amorphous SiO<sub>2</sub> film surface with an areal OH density of 4.1/nm², reaction [C2H2N3]* + Hf(NMe2)4 → NMe2* + [C2H2N3]Hf(NMe2)3 (Hf(NMe2)4 = tetrakis(dimethylamido)hafnium) at a full inhibitor layer of 1,2,4-triazole (bound by triazole + OH* → C2H2N3* + H2O; 3.4 per nm²), less one molecule per cell,, supercell area 1.45 nm², p<sub>gas</sub> = 10 Pa
functional: transition-state theory on HSE06-D3(BJ)//r2SCAN+rVV10
remark: not checked against measurements; one patch of a glass that a learned potential made; the slab has a lower form; with estimated vibrations
log10(r<sub>net</sub> / s⁻¹) per site at 150 °C, competing reactions neglected: 1.3
log10(r<sub>net</sub> / s⁻¹) per site at 250 °C, competing reactions neglected: 0.0
log10(r<sub>net</sub> / s⁻¹) per site at 350 °C, competing reactions neglected: -0.8